Calculated properties

formula  space group  system  theory  remark  result
bare (0001) β-Si3N4  -  C atom (bonded to 3 H and C; C-C 1.53 Å) of intact adsorbed Ru(EtCp)2, surface coverage 0.67 nm⁻²  r2SCAN on r2SCAN+rVV10 geometries  the surface is metastable, as it has a lower form; partly dissociated, with a bond stretched by over 18%  Bader effective charge of carbon in the ground state 0.00 e; Q_Bader of C (final state, incl. core-hole charge) -1.09 e; Bader electrons gained by the adsorbate upon core-hole creation (overestimates the charge transfer) 0.18
low-cristobalite SiO2 (101) facet terminated by single silanols at 4.9/nm²  -  C atom (bonded to H, 2 C and Y; one of 12 alike) of intact adsorbed Y(EtCp)3, surface coverage 0.61 nm⁻²  r2SCAN on r2SCAN+rVV10 geometries  -  Bader effective charge of carbon in the ground state -0.16 e; Q_Bader of C (final state, incl. core-hole charge) -1.29 e; Bader electrons gained by the adsorbate upon core-hole creation (overestimates the charge transfer) 0.06; full span of initial-state C 1s XPS shifts within the set of like atoms (highest − lowest) 0.22 eV
clean (111) surface of copper  -  C atom (bonded to 3 H and C; 3.5 Å above the adsorbate-free surface's top heavy atom; one of 3 alike) of intact adsorbed Si(OEt)4, surface coverage 0.67 nm⁻²  r2SCAN on r2SCAN+rVV10 geometries  -  Bader effective charge of carbon in the ground state -0.01 e; Q_Bader of C (final state, incl. core-hole charge) -1.13 e; Bader electrons gained by the adsorbate upon core-hole creation (overestimates the charge transfer) 0.29; full span of initial-state C 1s XPS shifts within the set of like atoms (highest − lowest) 0.10 eV
clean (111) surface of palladium  -  C atom (in C6H14NSi; bonded to 3 H and C; one of 4 alike) of reacted SiH3(NiPr2) (split into C6H14NSi (on Pd) and 3 × H (on Pd)), surface coverage 0.95 nm⁻²  r2SCAN on r2SCAN+rVV10 geometries  other products may be lower; the hole is probably overscreened in this small cell  Q_Bader of C (final state, incl. core-hole charge) -1.10 e; Bader electrons gained by the adsorbate upon core-hole creation (overestimates the charge transfer) 0.45
monoclinic hafnium(IV) oxide  -  La_Hf–C_O center, charge -1, on the O site with 4 Hf at 2.14 to 2.25 Å, atom: C with 1 O at 1.58 Å, 3 Hf at 2.09 to 2.34 Å and 1 La at 2.45 Å, part of the defect  r²SCAN  -  ground-state partial charge on carbon from Bader analysis -1.04 e
adsorbate-free (111) surface of CoSi2 with Si/Co/Si as its top three atomic layers  -  C atom (bonded to H, 2 C and Zr) of intact adsorbed ZrCp(NMe2)3, surface coverage 0.91 nm⁻²  r2SCAN on r2SCAN+rVV10 geometries  partly dissociated, with a bond stretched by over 18%; a charge-transfer final state, so the main line may lie higher  Q_Bader of C (final state, incl. core-hole charge) -1.28 e; Bader electrons gained by the adsorbate upon core-hole creation (overestimates the charge transfer) 0.67
hydroxylated wurtzite ZnO(0001) (5.6 bridging OH/nm²)  -  C atom (in C2H5; bonded to 3 H and C) of reacted ZnEt2 (split into C2H5Zn (on O) and C2H5 (on Zn)), surface coverage 0.92 nm⁻²  r2SCAN on r2SCAN+rVV10 geometries  the slab has an unscreened polarization field; other products may be lower  Bader effective charge of carbon in the ground state 0.04 e; Q_Bader of C (final state, incl. core-hole charge) -1.08 e; Bader electrons gained by the adsorbate upon core-hole creation (overestimates the charge transfer) 0.21
(100)-oriented Si0.5Ge0.5 in the 2×1 dimer reconstruction with one chemisorbed H at every dimer atom  -  C atom (in C5H5Mg; bonded to H, 2 C and Mg; one of 5 alike) of the adsorbed product of the step Si-H* + MgCp2 → Si-Mg(C5H5)* + CpH, surface coverage 0.82 nm⁻²  r2SCAN on r2SCAN+rVV10 geometries  one random arrangement of the alloy; the product may have lower forms  Bader effective charge of carbon in the ground state -0.29 e; Q_Bader of C (final state, incl. core-hole charge) -1.30 e; Bader electrons gained by the adsorbate upon core-hole creation (overestimates the charge transfer) 0.18
clean TiN(100) surface  -  C atom (in C5H5; bonded to H and 2 C; C-C 1.41 Å) of reacted NiCp2 (split into C5H5Ni (on N) and C5H5 (on Ti)), surface coverage 0.86 nm⁻²  r2SCAN on r2SCAN+rVV10 geometries  other products may be lower  Bader effective charge of carbon in the ground state -0.17 e; Q_Bader of C (final state, incl. core-hole charge) -1.22 e; Bader electrons gained by the adsorbate upon core-hole creation (overestimates the charge transfer) 0.52
clean (111) surface of iridium  -  C atom (bonded to 2 H, N and C; one of 6 alike) of intact adsorbed Ta(NtBu)(NEt2)3, surface coverage 0.63 nm⁻²  r2SCAN on r2SCAN+rVV10 geometries  -  Bader effective charge of carbon in the ground state 0.29 e; Q_Bader of C (final state, incl. core-hole charge) -0.76 e; Bader electrons gained by the adsorbate upon core-hole creation (overestimates the charge transfer) 0.59; full span of initial-state C 1s XPS shifts within the set of like atoms (highest − lowest) 0.65 eV
4H-carborundum  P63mc  Ti_Si–Ga_Si center, 4H polytype, charge state -1, first Si site: 4 C neighbours at 1.89–1.90 Å, second Si site: 4 C neighbours at 1.88–1.89 Å  r²SCAN  -  atoms-in-molecules (AIM) charge of one carbon atom 4.4 Å from the defect's center -2.76 e; atoms-in-molecules (AIM) charge of one silicon atom 4.6 Å from the defect's center 2.77 e
clean (111) surface of rhodium  -  C atom (in C4CrO4; bonded to O and Cr, and to 2 Rh of the surface) of reacted Cr(CO)6 (split into C4CrO4 (on Rh) and 2 × CO (on Rh)), surface coverage 1.01 nm⁻²  r2SCAN on r2SCAN+rVV10 geometries  other products may be lower  Bader effective charge of carbon in the ground state 0.60 e; Q_Bader of C (final state, incl. core-hole charge) -0.10 e; Bader electrons gained by the adsorbate upon core-hole creation (overestimates the charge transfer) 1.08
Mo(110), with half a layer of O in threefold hollows (2×1)  -  C atom (bonded to 2 H, O and C; C-O 1.47 Å, C-C 1.51 Å; one of 2 alike) of intact adsorbed Si(OEt)4, coverage 0.89 per nm²  r2SCAN on r2SCAN+rVV10 geometries  at best metastable, as a reacted form is lower  Bader effective charge of carbon in the ground state 0.39 e; Q_Bader of C (final state, incl. core-hole charge) -0.63 e; Bader electrons gained by the adsorbate upon core-hole creation (overestimates the charge transfer) 0.39; full span of initial-state C 1s XPS shifts within the set of like atoms (highest − lowest) 0.09 eV
anatase TiO2(001) hydroxylated to 4.7 terminal OH groups/nm²  -  C atom (in C7H11NTi; bonded to 3 H and N; one of 2 alike) of the adsorbed product of the step O-H* + O-Ti(C5H5)(NMe2)2* → (O)2Ti(C5H5)(NMe2)* + HNMe2 (earlier: TiCp(NMe2)3 binds at O-H and loses NMe2 as HNMe2), surface coverage 0.78 nm⁻²  r2SCAN on r2SCAN+rVV10 geometries  the real surface's full reconstruction is left out; the product may have lower forms  Bader effective charge of carbon in the ground state 0.35 e; Q_Bader of C (final state, incl. core-hole charge) -0.76 e; Bader electrons gained by the adsorbate upon core-hole creation (overestimates the charge transfer) 0.16; full span of initial-state C 1s XPS shifts within the set of like atoms (highest − lowest) 0.06 eV
La2O3(0001) (hexagonal phase, clean surface)  -  C atom (in C3H9Si; bonded to 3 H and Si; one of 3 alike) of reacted SiHMe3 (split into C3H9Si (on O) and H (on La)), surface coverage 0.83 nm⁻²  r2SCAN on r2SCAN+rVV10 geometries  other products may be lower; a little less sure, as it converged slowly  Q_Bader of C (final state, incl. core-hole charge) -1.42 e; Bader electrons gained by the adsorbate upon core-hole creation (overestimates the charge transfer) 0.13
clean GaAs(110) surface  -  C atom (bonded to H, 2 C and Co; one of 5 alike) of intact adsorbed CoCp(CO)2, surface coverage 0.74 nm⁻²  r2SCAN on r2SCAN+rVV10 geometries  -  Bader effective charge of carbon in the ground state -0.09 e; full span of initial-state C 1s XPS shifts within the set of like atoms (highest − lowest) 0.32 eV
α-Al2O3 (0001) (hydroxylated, bridging OH: 15.3 nm⁻²)  -  C atom (in a molecule with no bond to the surface; bonded to 3 H and C; one of 3 alike) of intact adsorbed (3-aminopropyl)triethoxysilane, surface coverage 0.73 nm⁻²  r2SCAN on r2SCAN+rVV10 geometries  -  Bader effective charge of carbon in the ground state -0.01 e; Q_Bader of C (final state, incl. core-hole charge) -1.10 e; Bader electrons gained by the adsorbate upon core-hole creation (overestimates the charge transfer) 0.06; full span of initial-state C 1s XPS shifts within the set of like atoms (highest − lowest) 0.33 eV
amorphous InGaZnO4 with 6.9 OH groups/nm²  -  C atom (bonded to 3 H and C; one of 4 alike) of intact adsorbed SiH2(NEt2)2, surface coverage 0.43 nm⁻²  r2SCAN on r2SCAN+rVV10 geometries  one small patch, and a learned potential made the glass; the surface is metastable, as it has a lower form; at best metastable, as a reacted form is lower; a bond of the surface opens  Bader effective charge of carbon in the ground state 0.00 e; Q_Bader of C (final state, incl. core-hole charge) -1.12 e; Bader electrons gained by the adsorbate upon core-hole creation (overestimates the charge transfer) 0.07; full span of initial-state C 1s XPS shifts within the set of like atoms (highest − lowest) 0.61 eV
TaB2  P6/mmm  interstitial C, another low site, C next to 2 B, 1.03 Å from the nearest ideal B site  r²SCAN  the real crystal is probably full of vacancies, unlike this ideal one  q_Bader(C) -2.24 e; V_Bader(C) 9.3 Å^3
clean GaN(10-10) surface  -  C atom (in C3H7O; bonded to 3 H and C; C-C 1.53 Å) of reacted iPrOH (split into C3H7O (on Ga) and H (on N)), surface coverage 1.01 nm⁻²  r2SCAN on r2SCAN+rVV10 geometries  other products may be lower  Bader effective charge of carbon in the ground state -0.03 e; Q_Bader of C (final state, incl. core-hole charge) -1.11 e; Bader electrons gained by the adsorbate upon core-hole creation (overestimates the charge transfer) 0.15
bare, distorted (100) surface of cubic TaN  -  C atom (bonded to H, N and 2 C; one of 2 alike) of intact adsorbed SiH3(NiPr2), surface coverage 0.65 nm⁻²  r2SCAN on r2SCAN+rVV10 geometries  the thin slab distorts; the surface is metastable, as it has a lower form; at best metastable, as a reacted form is lower  Bader effective charge of carbon in the ground state 0.39 e; full span of initial-state C 1s XPS shifts within the set of like atoms (highest − lowest) 0.14 eV
boron nitride  F-43m  Mg_B–C_B center, charge 0, atom: C with 4 N at 1.43 to 1.53 Å, part of the defect  r²SCAN  -  ground-state partial charge on carbon from Bader analysis 1.24 e
bare Al(111)  -  C atom (in C4H10Ga; bonded to 2 H, C and Ga; one of 2 alike) of reacted GaEt3 (split into C4H10Ga (on Al) and C2H5 (on Al)), coverage 0.91 per nm²  r2SCAN on r2SCAN+rVV10 geometries  other products may be lower  Bader effective charge of carbon in the ground state -0.31 e; Q_Bader of C (final state, incl. core-hole charge) -1.14 e; Bader electrons gained by the adsorbate upon core-hole creation (overestimates the charge transfer) 0.71
hydroxylated (001) surface of monoclinic ZrO2 with 7.5 bridging OH groups per nm²  -  C atom (in C12H29N3Ta; bonded to N and 3 C) of the adsorbed product of the step O-H* + Ta(NtBu)(NEt2)3 → O-Ta(NtBu)(NEt2)2* + HNEt2, surface coverage 0.93 nm⁻²  r2SCAN on r2SCAN+rVV10 geometries  the product may have lower forms  Bader effective charge of carbon in the ground state 0.48 e; Q_Bader of C (final state, incl. core-hole charge) -0.65 e; Bader electrons gained by the adsorbate upon core-hole creation (overestimates the charge transfer) 0.16
bare (010) β-Ga2O3  -  C atom (in C4H10Al; bonded to 2 H, C and Al) of reacted AlEt3 (split into C4H10Al (on Ga and O) and C2H5 (on Ga)), surface coverage 0.73 nm⁻²  r2SCAN on r2SCAN+rVV10 geometries  the surface is metastable, as it has a lower form; other products may be lower  Bader effective charge of carbon in the ground state -0.67 e; Q_Bader of C (final state, incl. core-hole charge) -1.33 e; Bader electrons gained by the adsorbate upon core-hole creation (overestimates the charge transfer) 0.15
Ru(0001) slab with H adatoms in threefold fcc sites at full monolayer coverage  -  C atom (in C12H31MoN4, which has no bond to the surface; bonded to 3 H and C; one of 6 alike) of reacted Mo(NtBu)2(NMe2)2 (turned into C12H31MoN4 (with H from the slab, with no bond to the surface)), surface coverage 0.63 nm⁻²  r2SCAN on r2SCAN+rVV10 geometries  other products may be lower; the hole is probably overscreened in this small cell; a charge-transfer final state, so the main line may lie higher  Q_Bader of C (final state, incl. core-hole charge) -1.11 e; Bader electrons gained by the adsorbate upon core-hole creation (overestimates the charge transfer) 0.60
bare AlN(10-10)  -  C atom (bonded to O and W; C-O 1.14 Å, C-W 2.05 Å; one of 2 alike) of intact adsorbed W(CO)6, coverage 1.08 per nm²  r2SCAN on r2SCAN+rVV10 geometries  at best metastable, as a reacted form is lower; a bond of the surface opens  Bader effective charge of carbon in the ground state 0.84 e; Q_Bader of C (final state, incl. core-hole charge) 0.29 e; Bader electrons gained by the adsorbate upon core-hole creation (overestimates the charge transfer) 0.28; full span of initial-state C 1s XPS shifts within the set of like atoms (highest − lowest) 0.08 eV
clean (0001) surface of cobalt  -  C atom (bonded to H, C and N; one of 2 alike) of intact adsorbed 1,3-dimethylimidazol-2-ylidene, surface coverage 1.19 nm⁻²  r2SCAN on r2SCAN+rVV10 geometries  -  Bader effective charge of carbon in the ground state 0.38 e
Ge(100)-p(2×2) (clean, buckled dimers)  -  C atom (in C2H6N; bonded to 3 H and N; one of 2 alike) of the adsorbed product of the step Hf(NMe2)3* → Hf(NMe2)2* + NMe2* (earlier: Hf(NMe2)4 dissociates at its bond to NMe2), surface coverage 0.78 nm⁻²  r2SCAN on r2SCAN+rVV10 geometries  the product may have lower forms  Bader effective charge of carbon in the ground state 0.36 e; Q_Bader of C (final state, incl. core-hole charge) -0.77 e; Bader electrons gained by the adsorbate upon core-hole creation (overestimates the charge transfer) 0.18; full span of initial-state C 1s XPS shifts within the set of like atoms (highest − lowest) 0.05 eV
moly disilicide  I4/mmm  cleavage along a (001) plane doped with C at Si sites, C11b structure, 2.44 C per nm² or 1 per 4 primitive cells of the plane, neutral cell, cut between atomic planes 1.33 Å apart, with Si outermost on both sides, with C in the crystal before cleaving  r²SCAN  -  q_Bader(C) -1.22 e; shortest C-Si interatomic distance 2.102 Å; length increase ΔL perpendicular to the sheet -0.02 Å
wolfram  Pm-3n  C–vacancy complex, lowest in energy of the symmetry-distinct W sites, C–W coordination number 6  r²SCAN  -  q_Bader(C) -1.35 e; V_Bader(C) 11.2 Å^3
bare (111) slab of bixbyite-phase Y2O3  -  C atom (in CHO2; bonded to H and 2 O) of reacted HCOOH (split into CHO2 (on Y) and H (on O)), surface coverage 0.52 nm⁻²  r2SCAN on r2SCAN+rVV10 geometries  other products may be lower  Bader effective charge of carbon in the ground state 1.66 e